First-principles data

formula & space group & theory & remark & result \\
\hline
Hf2Zr3Rh & R-3m & DFT-HSE06 & doubtful: it includes the strain energy of another functional's geometry & formation enthalpy -0.25 eV/atom \\
PdRh2Ga3 & P4/mmm & DFT-PBEsol & - & room-temperature resistivity 26.1 μΩ-cm \\